With r2SCAN+rVV10, we obtain for (Mg, Hf)-codoped w-GaN with Mg on 25% and Hf on 25% of cation sites (zero stress, one Ga24Mg12Hf12N48 SQS supercell, best unconstrained minimum-energy path found for switching 48 f.u.) a volume per cation site at the transition state of 25.27 Å3, a transition-state c/a ratio of 1.530 and a theoretical Eg (at the transition state) of 2.0 eV.